Calculated properties

- HfGeO₄ (space group C2/c, monoclinic), neutral vacancy on the O sublattice, 24-atom host supercell, chemical potentials taken from the elemental phases: MACE-MPA-0+D3(BJ) (machine-learned potential) formation energy E_f 4.43 eV
- MgHg₃Se₂Te₂ (space group Cmm2, orthorhombic), neutral Te antisite on the Se site, 32-atom host supercell, chemical potentials taken from the elemental phases: PET-OMat-S (machine-learned potential) formation energy E_f 0.23 eV
- CdSnZnO₃ (space group P2₁/m, monoclinic), neutral Zn antisite on the Cd site, 24-atom host supercell, chemical potentials taken from the elemental phases: HSE06+D3(BJ) (remark: doubtful: it includes the strain energy of another functional's geometry) formation energy E_f 0.06 eV
- Ag₂HgSnTe₄ (space group I4̄2m, tetragonal), neutral vacancy on the Te sublattice, 32-atom host supercell, chemical potentials taken from the elemental phases: mBEEF (remark: doubtful: it includes the strain energy of another functional's geometry) formation energy E_f 0.88 eV
- TaPtAl (space group F4̄3m, cubic), neutral Pt antisite on the Ta site, 24-atom host supercell, chemical potentials taken from the elemental phases: DFT-HSE06 (remark: doubtful: it includes the strain energy of another functional's geometry) formation energy E_f 3.05 eV
- Sr₂Rh₄AgSn₃ (space group P4̄m2, tetragonal), neutral vacancy on the Sn sublattice (4-fold site), 30-atom host supercell, chemical potentials taken from the elemental phases: DFT-HSE06 (remark: doubtful: it includes the strain energy of another functional's geometry) formation energy E_f 2.80 eV
- Hf₂Ta₂S₅Se₃ (space group P3m1, trigonal), neutral vacancy on the Se sublattice (site 1 of 3), 36-atom host supercell, chemical potentials taken from the elemental phases: r2SCAN+D3(BJ) (remark: doubtful: the cell's symmetry or starting geometry may have kept it from a lower structure) formation energy E_f 3.77 eV
- HgZn4S2Te3 (space group Cm), neutral S-on-Te antisite (next to 1 Hg and 3 Zn), 30-atom cell, from the pure elements: r2SCAN+D4 (remark: doubtful: it includes the strain energy of another functional's geometry) formation energy E_f -0.51 eV
- Co₂Mn₃O₈ (space group C2/m, monoclinic), neutral Mn antisite on the Co site, 26-atom host supercell, chemical potentials taken from the elemental phases: DFT-PBEsol formation energy E_f -1.58 eV
- ScRhAu2 (space group P4/mmm), neutral Au-on-Sc antisite, 32-atom cell, from the pure elements: PET-OMat-S (machine-learned potential) formation energy E_f 2.91 eV
- PtPd₂Ni₅ (space group Pmm2, orthorhombic), neutral Pd antisite on the Ni site (site 5 of 5), 32-atom host supercell, chemical potentials taken from the elemental phases: DFT-r2SCAN formation energy E_f 0.21 eV
- InCrGaF₆ (space group C2, monoclinic), neutral vacancy on the F sublattice (site 1 of 3), 27-atom host supercell, chemical potentials taken from the elemental phases: DFT-PBEsol formation energy E_f 3.74 eV
- HfV₃Ga₂N₂ (space group P3m1, trigonal), neutral vanadium antisite on the Hf site, 32-atom host supercell, chemical potentials taken from the elemental phases: DFT-HSE06 (remark: doubtful: it includes the strain energy of another functional's geometry) formation energy E_f 0.40 eV
- Ca₂LaCu₄Si₄ (space group Immm, orthorhombic), neutral vacancy on the Cu sublattice (3-fold site), 33-atom host supercell, chemical potentials taken from the elemental phases: DFT-HSE06 (remark: doubtful: it includes the strain energy of another functional's geometry) formation energy E_f 1.26 eV
- CoPtSe₄, neutral Se antisite on the Co site in a sheet, 36-atom host supercell, chemical potentials taken from the elemental phases: DFT (LDA) (remark: doubtful: it includes the strain energy of another functional's geometry) formation energy E_f 0.93 eV
- Pb₆Sn₂Se₃Te₅ (space group Amm2, orthorhombic), neutral vacancy on the Te sublattice (site 4 of 4), 32-atom host supercell, chemical potentials taken from the elemental phases: optB88-vdW (remark: doubtful: it includes the strain energy of another functional's geometry) formation energy E_f 2.04 eV
- Ga₃Al₅P₂As₆ (space group R3m, rhombohedral), neutral vacancy on the Ga sublattice (site 1 of 3), 48-atom host supercell, chemical potentials taken from the elemental phases: DFT-PBEsol (remark: doubtful) formation energy E_f 3.31 eV
- HfAuAl (space group P63/mmc), neutral Hf vacancy, 36-atom cell, from the pure elements: DFT-r2SCAN (remark: doubtful: the cell's symmetry or starting geometry may have kept it from a lower structure) formation energy E_f 1.08 eV
- Pt₆ZnSb (space group P4/mmm, tetragonal), neutral vacancy on the Pt sublattice (next to 8 Pt, 2 Sb and 2 Zn), 32-atom host supercell, chemical potentials taken from the elemental phases: SOGGA (remark: doubtful: it includes the strain energy of another functional's geometry) formation energy E_f 1.38 eV
- Pt₂BiSe₃ (space group R3̄m, rhombohedral), neutral vacancy on the Pt sublattice (6-fold site), 48-atom host supercell, chemical potentials taken from the elemental phases: DFT-r2SCAN (remark: doubtful: it includes the strain energy of another functional's geometry) formation energy E_f 1.09 eV
- Zr₅Zn₂Sn (space group Fmmm, orthorhombic), neutral Zr antisite on the Zn site, 32-atom host supercell, chemical potentials taken from the elemental phases: DFT (LDA) (remark: doubtful: it includes the strain energy of another functional's geometry) formation energy E_f 0.20 eV
- Y₂Pt₈P (space group Cm, monoclinic), neutral O interstitial defect, 33-atom host supercell, chemical potentials taken from the elemental phases: SevenNet-0 (machine-learned potential) formation energy E_f -1.41 eV
- Cu₂InSe₂S (space group Cc, monoclinic), neutral S antisite on the Se site (next to 2 Cu and 2 In), 36-atom host supercell, chemical potentials taken from the elemental phases: DFT-PBEsol formation energy E_f -0.19 eV
- Cd3Zn2S4Te (space group Imm2), neutral Cd vacancy (site 3 of 3), 30-atom cell, from the pure elements: r2SCAN+D4 formation energy E_f 4.13 eV
- InGa6AlP8 (space group P1), neutral P vacancy (site 4 of 8), 32-atom cell, from the pure elements: r2SCAN+D3(BJ)-ATM formation energy E_f 2.66 eV
- Ti₂Al (space group I4/mmm, tetragonal), neutral vacancy on the Al sublattice, 27-site supercell, μ_Ti at the Ti-rich limit: PET-OMat-S (machine-learned potential) formation energy E_f 1.19 eV
- La₃PSe₂ (space group P3̄m1, trigonal), neutral vacancy on the Se sublattice, 24-atom host supercell, chemical potentials taken from the elemental phases: DFT-r2SCAN formation energy E_f 5.04 eV
- HfNbN₂ (space group P6̄m2, hexagonal), neutral C interstitial defect, 48-atom host supercell, chemical potentials taken from the elemental phases: DFT-HSE06 (remark: doubtful: it includes the strain energy of another functional's geometry) formation energy E_f 4.88 eV
- VMo₅Ge₂ (space group P4̄m2, tetragonal), neutral Ge antisite on the Mo site (next to 2 V), 32-atom host supercell, chemical potentials taken from the elemental phases: DFT-PBEsol formation energy E_f 1.68 eV
- ordered Ga₀.₂₅Al₀.₇₅As (space group I4̄2m, tetragonal), neutral Ga antisite on the Al site (site 2 of 2), 32-atom host supercell, chemical potentials taken from the elemental phases: AM05 (remark: doubtful: it includes the strain energy of another functional's geometry) formation energy E_f 0.15 eV
- Zn₃Al (space group I4/mmm, tetragonal), neutral Zn antisite on the Al site, 32-site supercell, μ_Zn at the Zn-rich limit: DFT-r2SCAN formation energy E_f 0.14 eV
- YMn₇O₁₂ (space group Im3̄, cubic), neutral vacancy on the O sublattice, 40-atom host supercell, chemical potentials taken from the elemental phases: DFT-r2SCAN (remark: not the ground state) formation energy E_f 4.13 eV